Simulation summary

compound	symmetry	system	method	remark	result
amorphous SiO2 with 4.1 OH per nm²	-	etch step (*O)2SiF2 + HCl(g) + H2O(g) → (*O)SiClF2 + *OH + H2O(g) (HCl breaking the Si-O back bond, with H2O as the proton's relay; once the site has reacted with 1 HF), at a site where one Si atom starts bonded to F at 1.57, F at 1.58, O at 1.59, O at 1.61 Å, 1.45 nm² cell	rev-vdW-DF2//r2SCAN+rVV10	r2SCAN+rVV10 missed its lab check on barriers; one patch of a glass that a learned potential made; one site of one small amorphous model; the surface is metastable, as it has a lower form	activation barrier relative to the adsorbed state 0.95 eV; E_TS relative to the separated reactants -0.23 eV; reverse activation energy from the adsorbed products 0.25 eV; E_a,overall (largest rise from any state to a later one, incl. desorption) 1.14 eV
low-density a-InGaZnO4 (ρ = 5.53 g/cm³)	-	O atom (bonded to 1 In, 1 Ga and 2 Zn; 3.03 Å from the defect) at an O vacancy (charge 0; the missing O was bonded to 2 In and 1 Ga; nearest metals In at 1.5 Å, Ga at 1.7 Å, In at 2.5 Å, Zn at 3.2 Å and In at 3.5 Å)	r²SCAN	not checked against measurements; a learned potential made the glass; with the core hole its sign may differ	initial-state O 1s binding energy relative to the average for oxygen in the defect-free film -0.26 eV; O 1s binding energy shift without final-state effects, relative to the same atom in the absence of the defect 0.11 eV
bare monoclinic HfO2(-111)	-	Br atom (bonded to Hf of the surface) of reacted HBr (split into Br (on Hf) and H (on O)), coverage 0.76 per nm²	r2SCAN on r2SCAN+rVV10 geometries	other products may be lower	Bader effective charge of bromine in the ground state -0.70 e; Bader charge on Br in the core-hole state, including the charge of the hole 0.05 e; gain in QTAIM electron population of the adsorbate due to the core hole (exaggerates the charge transfer) 0.25
diamond cubic Si	Fd-3m	interstitial Y, net spin 0 μB at charge +3 and 1 μB at charge +2	DD-r2SCAN	such barriers missed their lab check, and real ones can be far lower	classical barrier for hole capture at charge state +2 (configuration-coordinate diagram) 0.06 eV; Marcus barrier for valence-band hole capture by the +2 charge state 0.07 eV